Simulation summary

## interstitial H in amorphous In-Ga-Zn oxide (In:Ga:Zn = 3:1:2), 168-atom sample no. 2, Fermi level at the conduction band minimum, against ½H2
HSE06 results
remark: a learned potential made the glass; not checked against measurements
defect formation energy at the lowest-energy site, q = +1: -1.49 eV
formation energy at the most stable site in charge state -1 (hydride only at charge -1): 0.60 eV

## low-density a-InGaZnO₄ (5.24 g/cm³) with interstitial H, realization no. 5 of the 168-atom cell, electron chemical potential at the CBM, atomic reference ½H₂
DD-PBE0 results
remark: a learned potential made the glass; not checked against measurements
defect formation energy at the lowest-energy site, q = +1: -0.41 eV
formation energy at the most stable site in charge state -1 (hydride only at charge -1): -0.02 eV
minimum E_form over sites (q = -1, hydroxyl next to 2 trapped electrons): -0.62 eV

## interstitial H in amorphous In-Ga oxide (In:Ga = 1:5), 180-atom sample no. 1, Fermi level at the conduction band minimum, against ½H2
HSE06 results
remark: a learned potential made the glass; not checked against measurements; includes a lasting rearrangement of the glass
minimum E_form over sites (q = -1, hydroxyl next to 2 trapped electrons): 0.48 eV

## O vacancy in amorphous Ga–Zn–O with a cation ratio Ga:Zn of 1:5, realization no. 2 of the 150-atom cell, electron chemical potential at the CBM, atomic reference ½O₂
HSE06 results
remark: a learned potential made the glass; not checked against measurements
defect formation energy at the lowest-energy site, q = +2: 2.74 eV

## O vacancy in amorphous Ga–Zn–O with a cation ratio Ga:Zn of 2:1, realization no. 2 of the 168-atom cell, electron chemical potential at the CBM, atomic reference ½O₂
HSE06 (relaxed in HSE06) results
remark: a learned potential made the glass; not checked against measurements
defect formation energy at the lowest-energy site, q = +2: 3.42 eV
defect formation energy at the lowest-energy site, q = 0: 2.78 eV

## O-vacancy defect in a-In-Ga-Zn-O of metal composition In:Ga:Zn = 5:1:6 (atomic), realization no. 3 of the 162-atom cell, electron chemical potential at the CBM, atomic reference ½O₂
HSE06 (relaxed in HSE06) results
remark: a learned potential made the glass; not checked against measurements
defect formation energy at the lowest-energy site, q = +2: 1.53 eV
defect formation energy at the lowest-energy site, q = 0: 2.37 eV

## an O vacancy in amorphous In-Ga-Zn oxide (In:Ga:Zn = 2:3:1), 174-atom sample no. 4, Fermi level at the conduction band minimum, against ½O2
HSE06 (relaxed in HSE06) results
remark: a learned potential made the glass; not checked against measurements
defect formation energy at the lowest-energy site, q = 0: 2.57 eV

## O-vacancy defect in a-In-Ga-Zn-O of metal composition In:Ga:Zn = 3:1:1 (atomic), realization no. 4 of the 168-atom cell, electron chemical potential at the CBM, atomic reference ½O₂
HSE06 (relaxed in HSE06) results
remark: a learned potential made the glass; not checked against measurements
defect formation energy at the lowest-energy site, q = +2: 1.87 eV
defect formation energy at the lowest-energy site, q = 0: 2.37 eV

## O vacancy in amorphous In–Zn–O with a cation ratio In:Zn of 5:1, mean over samples, Fermi level at the conduction band minimum, against ½O₂
HSE06 (relaxed in HSE06) results
remark: a learned potential made the glass; not checked against measurements
defect formation energy at the lowest-energy site, q = +2: 1.10 eV
defect formation energy at the lowest-energy site, q = 0: 2.25 eV

## O vacancy in amorphous Ga–Zn–O with a cation ratio Ga:Zn of 5:1, realization no. 4 of the 174-atom cell, electron chemical potential at the CBM, atomic reference ½O₂
HSE06 (relaxed in HSE06) results
remark: a learned potential made the glass; not checked against measurements
defect formation energy at the lowest-energy site, q = +2: 3.99 eV
defect formation energy at the lowest-energy site, q = 0: 2.55 eV

## interstitial hydrogen in amorphous indium gallium zinc oxide (In:Ga:Zn = 1:2:1), realization no. 6 of the 171-atom cell, electron chemical potential at the CBM, atomic reference ½H₂
HISS results
remark: a learned potential made the glass; not checked against measurements; includes a lasting rearrangement of the glass
minimum E_form over sites (q = -1, hydroxyl next to 2 trapped electrons): -0.12 eV

## interstitial hydrogen in amorphous indium gallium zinc oxide (In:Ga:Zn = 2:1:1), realization no. 8 of the 171-atom cell, electron chemical potential at the CBM, atomic reference ½H₂
r2SCAN results
remark: a learned potential made the glass; not checked against measurements
defect formation energy at the lowest-energy site, q = +1: -1.58 eV
formation energy at the most stable site in charge state -1 (hydride only at charge -1): 0.98 eV

## hydrogen interstitial defect in a-In-Ga-O, In/Ga = 1/2, realization no. 1 of the 180-atom cell, electron chemical potential at the CBM, atomic reference ½H₂
HSE06 results
remark: a learned potential made the glass; not checked against measurements; includes a lasting rearrangement of the glass
minimum E_form over sites (q = -1, hydroxyl next to 2 trapped electrons): -0.22 eV

## interstitial hydrogen in amorphous indium gallium zinc oxide (In:Ga:Zn = 1:1:2), realization no. 1 of the 162-atom cell, electron chemical potential at the CBM, atomic reference ½H₂
HSE06 results
remark: a learned potential made the glass; not checked against measurements; includes a lasting rearrangement of the glass
minimum E_form over sites (q = -1, hydroxyl next to 2 trapped electrons): -0.09 eV

## an O vacancy in amorphous In-Ga-Zn oxide (In:Ga:Zn = 1:3:6), 154-atom sample no. 5, Fermi level at the conduction band minimum, against ½O2
HSE06 results
remark: a learned potential made the glass; not checked against measurements
defect formation energy at the lowest-energy site, q = +2: 2.56 eV
defect formation energy at the lowest-energy site, q = 0: 2.50 eV

## an O vacancy in amorphous In-Ga oxide (In:Ga = 2:1), 180-atom sample no. 2, Fermi level at the conduction band minimum, against ½O2
HISS results
remark: a learned potential made the glass; not checked against measurements
defect formation energy at the lowest-energy site, q = +2: 2.49 eV
defect formation energy at the lowest-energy site, q = 0: 3.12 eV

## O-vacancy defect in a-In-Ga-Zn-O of metal composition In:Ga:Zn = 2:1:2 (atomic), realization no. 5 of the 161-atom cell, electron chemical potential at the CBM, atomic reference ½O₂
r2SCAN results
remark: a learned potential made the glass; not checked against measurements; corrected for the glass's own relaxation
defect formation energy at the lowest-energy site, q = +2: 1.38 eV

## hydrogen interstitial defect in a-In-Zn-O, In/Zn = 2/1, realization no. 8 of the 168-atom cell, electron chemical potential at the CBM, atomic reference ½H₂
HISS results
remark: a learned potential made the glass; not checked against measurements; corrected for the glass's own relaxation
defect formation energy at the lowest-energy site, q = +1: -1.33 eV

## interstitial H in amorphous In-Ga-Zn oxide (In:Ga:Zn = 1:3:2), 168-atom sample no. 6, Fermi level at the conduction band minimum, against ½H2
HSE06 results
remark: a learned potential made the glass; not checked against measurements
defect formation energy at the lowest-energy site, q = +1: -0.51 eV
formation energy at the most stable site in charge state -1 (hydride only at charge -1): 0.42 eV
minimum E_form over sites (q = -1, hydroxyl next to 2 trapped electrons): 0.10 eV